Relaxed structures from a DFT study of Sc on Ce's site in CeO2 (Fm-3m)

They can include metastable forms, forms that only their symmetry keeps from distorting, and reference structures, such as a clean host or a free molecule. Many lattices were held, and may come from another functional. Learned potentials proposed many of the starting structures, and made any amorphous part.

A supercell with the defect (39 Ce, 80 O and 1 Sc atoms, charge -1), relaxed in r2SCAN:
120
Lattice="8.1564 -5.4376 -8.1564 -5.4376 -8.1564 -8.1564 -8.1564 8.1564 -5.4376" pbc="T T T"
O -4.084 -6.799 -20.391
O -1.358 -9.518 -17.675
O -4.082 -6.798 -17.67
O -1.36 -6.798 -17.675
O -6.805 -4.079 -17.67
O -4.08 -4.08 -17.671
Ce -0.001 -10.876 -16.308
Ce -2.714 -8.156 -16.308
Ce -5.439 -5.437 -16.312
Ce -8.187 -2.748 -16.311
Ce -2.717 -2.719 -16.314
O 1.357 -12.228 -14.951
O -1.354 -9.516 -14.954
O 1.362 -9.512 -14.956
O -4.081 -6.794 -14.953
O 1.362 -6.791 -14.956
O -6.802 -4.078 -14.954
O -4.077 -4.077 -14.954
O -1.354 -4.077 -14.957
O -9.519 -1.367 -14.955
O -6.798 -1.359 -14.95
O -4.075 -1.358 -14.956
O -1.351 -1.364 -14.957
O -1.359 -6.796 -14.948
Ce 2.714 -10.876 -13.593
Ce 0 -8.157 -13.594
Ce -2.714 -5.437 -13.595
Ce -5.442 -2.712 -13.59
Ce 0.034 -2.72 -13.628
Ce -8.157 -0.005 -13.589
Ce -2.715 0 -13.59
Ce -0.006 2.713 -13.588
O -1.361 -9.525 -12.233
O 1.36 -9.516 -12.239
O 4.081 -9.519 -12.236
O -4.079 -6.801 -12.234
O -1.363 -6.803 -12.231
O 1.354 -6.796 -12.236
O 4.081 -6.798 -12.234
O -6.798 -4.074 -12.235
O -4.078 -4.079 -12.235
O -1.356 -4.085 -12.238
O 1.363 -4.076 -12.24
O -9.514 -1.364 -12.238
O -6.799 -1.354 -12.231
O -4.073 -1.359 -12.235
O -1.355 -1.357 -12.239
O 1.362 -1.364 -12.244
O -12.235 1.36 -12.234
O -9.516 1.355 -12.234
O -6.796 1.362 -12.228
O -4.082 1.363 -12.225
O -1.364 1.358 -12.23
Ce -2.722 -8.161 -10.872
Ce 2.714 -8.156 -10.88
Ce -5.443 -5.437 -10.88
Ce 0.001 -5.437 -10.88
Ce -8.157 -2.714 -10.88
Ce -2.713 -2.713 -10.881
Ce 2.72 -2.719 -10.877
Ce -10.871 -0.007 -10.88
Ce -0.004 0 -10.879
Ce -5.437 0.033 -10.845
Ce -8.126 2.719 -10.845
Ce -2.75 2.72 -10.844
O -4.08 -6.799 -9.514
O -1.36 -6.801 -9.516
O 1.359 -6.794 -9.513
O 4.076 -6.798 -9.513
O 6.797 -6.799 -9.51
O -6.796 -4.075 -9.515
O -4.077 -4.074 -9.518
O -1.358 -4.079 -9.516
O 1.36 -4.077 -9.517
O 4.077 -4.079 -9.514
O -6.794 -1.351 -9.515
O -1.359 -1.359 -9.521
O 1.362 -1.358 -9.519
O -4.079 -1.347 -9.515
O -9.509 1.359 -9.516
O -6.771 1.386 -9.491
O -4.106 1.389 -9.488
O -1.369 1.363 -9.512
O -9.508 4.075 -9.514
O -6.77 4.052 -9.493
O -4.106 4.052 -9.487
Ce -2.714 -5.437 -8.152
Ce 2.718 -5.437 -8.154
Ce -5.435 -2.714 -8.159
Ce -0.004 -2.712 -8.152
Ce -8.125 0.03 -8.157
Ce -2.75 0.033 -8.156
Sc -5.428 2.721 -8.169
Ce -8.125 5.404 -8.155
O -4.079 -4.075 -6.798
O -1.359 -4.074 -6.797
O 1.36 -4.078 -6.791
O 4.075 -4.079 -6.789
O -4.08 -1.351 -6.8
O -1.363 -1.354 -6.795
O 1.356 -1.359 -6.797
O -6.773 1.38 -6.821
O -4.103 1.385 -6.822
O -1.366 1.362 -6.799
O -6.771 4.054 -6.823
O -4.101 4.053 -6.823
O -6.797 6.788 -6.798
Ce -5.437 0.031 -5.469
Ce -2.749 2.719 -5.468
Ce -5.439 5.404 -5.469
Ce -2.714 -2.714 -5.437
Ce 2.717 -2.748 -5.408
Ce -0.005 -0.005 -5.437
O -1.357 -1.364 -4.08
O 1.361 -1.368 -4.075
O -4.079 1.359 -4.085
O -1.36 1.355 -4.078
O -4.08 4.075 -4.085
Ce -2.715 -0.007 -2.723
O -1.361 1.36 -1.359

The perfect crystal (CeO2), relaxed in r2SCAN with the lattice held:
{"group": "Fm-3m", "cell": {"a": 5.438}, "sites": [["Ce", "4a", 0, 0, 0], ["O", "8c", 0.25, 0.25, 0.25]]}
